Computed values

Within DD-r2SCAN, C_i in alpha-alumina [R-3c] (most favourable atomic arrangement for each defect charge) (remark: a doubtful state; the supercell may bias an open shell's anisotropy; not checked against measurements) is found to have a formation energy shift per percent of tensile biaxial (001) strain, q = -1, at E_F = E_V of -482 meV/%, a rate of change of the formation energy with uniaxial-stress tensile strain along [100], q = -1, Fermi energy at the valence band edge, lowest value over orientations of -212 meV/% and a maximum strain derivative of the defect formation energy over orientations, uniaxial tension along [100], charge state -1, Fermi level at the VBM of -98 meV/%.

Within HSE06, the Ga_In–Mo_In center in c-indium oxide (most favourable atomic arrangement for each defect charge) (remark: not checked against measurements) is found to have a biaxial strain coefficient of the defect formation energy ((001) plane, tensile positive), lowest value over all orientations, charge state +3, Fermi energy at the valence-band edge of 57 meV/%, a biaxial strain coefficient of the defect formation energy ((001) plane, tensile positive), highest value over all orientations, charge state +3, Fermi energy at the valence-band edge of 69 meV/%, a rate of change of the formation energy with uniaxial-stress tensile strain along [110], q = +3, Fermi energy at the valence band edge, lowest value over orientations of -16 meV/% and a maximum strain derivative of the defect formation energy over orientations, uniaxial tension along [110], charge state +3, Fermi level at the VBM of 62 meV/%.

Nb on Hf's site next to Si on Hf's site in monoclinic HfO2 [P21/c] (in its lowest form at each charge) was studied in DD-r2SCAN (remark: the supercell may bias an open shell's anisotropy; not checked against measurements), where its strain derivative of the formation energy in charge state 0 under tensile biaxial strain in the (001) plane equals 122 meV/% and its strain coefficient of the formation energy for uniaxial stress along [100], tension positive, charge state q = 0 equals -47 meV/%.

Within HSE06, the F_i–F_i center in fluorite calcium fluoride (most favourable atomic arrangement for each defect charge) (remark: the spin is unsure; the supercell may bias an open shell's anisotropy; not checked against measurements) is found to have a biaxial strain coefficient of the defect formation energy ((001) plane, tensile positive), lowest value over all orientations, charge state +1, Fermi energy at the valence-band edge of -166 meV/%, a biaxial strain coefficient of the defect formation energy ((001) plane, tensile positive), highest value over all orientations, charge state +1, Fermi energy at the valence-band edge of -157 meV/%, a rate of change of the formation energy with uniaxial-stress tensile strain along [110], q = +1, Fermi energy at the valence band edge, lowest value over orientations of -52 meV/% and a maximum strain derivative of the defect formation energy over orientations, uniaxial tension along [110], charge state +1, Fermi level at the VBM of -29 meV/%.

Within r2SCAN, the Ti_Mg–V_Mg center in magnesium oxide (most favourable atomic arrangement for each defect charge) (remark: the supercell may bias an open shell's anisotropy; not checked against measurements) is found to have a biaxial strain coefficient of the defect formation energy ((001) plane, tensile positive), lowest value over all orientations, charge state -2, Fermi energy at the valence-band edge of -124 meV/%, a biaxial strain coefficient of the defect formation energy ((001) plane, tensile positive), highest value over all orientations, charge state -2, Fermi energy at the valence-band edge of -80 meV/%, a rate of change of the formation energy with uniaxial-stress tensile strain along [110], q = -2, Fermi energy at the valence band edge, lowest value over orientations of -59 meV/% and a maximum strain derivative of the defect formation energy over orientations, uniaxial tension along [110], charge state -2, Fermi level at the VBM of -33 meV/%.

The Al_Si–B_Si center in alpha-quartz silica (most favourable atomic arrangement for each defect charge) was studied in HSE06 (remark: the pair may not be bound; not checked against measurements), where its formation energy shift per percent of tensile biaxial (001) strain, q = -2, at E_F = E_V equals 5 meV/%, its rate of change of the formation energy with uniaxial-stress tensile strain along [100], q = -2, Fermi energy at the valence band edge, lowest value over orientations equals -20 meV/% and its maximum strain derivative of the defect formation energy over orientations, uniaxial tension along [100], charge state -2, Fermi level at the VBM equals 26 meV/%.

Within HSE06, F on O's site next to Ti on Hf's site in HfZrO4 [Pc] (an ordered alloy, in its lowest form at each charge) (remark: the supercell may bias an open shell's anisotropy; not checked against measurements) is found to have a formation energy shift per percent of tensile biaxial (001) strain, q = -1, at E_F = E_V of -17 meV/% and a formation energy strain slope, uniaxial tension ∥ [100], q = -1, E_F − E_VBM = 0 of 20 meV/%.

Rh_Sn in rutile tin dioxide (most favourable atomic arrangement for each defect charge) was studied in HSE06 (remark: the supercell may bias an open shell's anisotropy; not checked against measurements), where its strain derivative of the formation energy in charge state 0 under tensile biaxial strain in the (001) plane equals 94 meV/% and its strain coefficient of the formation energy for uniaxial stress along [100], tension positive, charge state q = 0 equals 20 meV/%.

The B_Si–Ge_Si center in β-silicon nitride (most favourable atomic arrangement for each defect charge) was studied in DD-r2SCAN (remark: the supercell may bias an open shell's anisotropy; not checked against measurements), where its strain derivative of the formation energy in charge state 0 under tensile biaxial strain in the (001) plane equals 6 meV/%, its strain derivative of the defect formation energy for uniaxial stress along [100] (tensile strain positive), charge state 0, minimum over defect orientations equals -11 meV/% and its strain derivative of the defect formation energy for uniaxial stress along [100] (tensile strain positive), charge state 0, maximum over defect orientations equals 12 meV/%.

Within DD-r2SCAN, La on Zr's site next to Nb on Zr's site in monoclinic ZrO2 [P21/c] (in its lowest form at each charge) (remark: the pair may not be bound; the supercell may bias an open shell's anisotropy; not checked against measurements) is found to have a formation energy shift per percent of tensile biaxial (001) strain, q = -2, at E_F = E_V of -333 meV/% and a formation energy strain slope, uniaxial tension ∥ [100], q = -2, E_F − E_VBM = 0 of -166 meV/%.